HfZrTiSe6 (P312)
functional: rVV10
bulk modulus: 36 GPa

rhombohedral Al1 Bi1 Cd2 O6 (R3)
functional: GGA-PBEsol
volume: 11.7 Å³/atom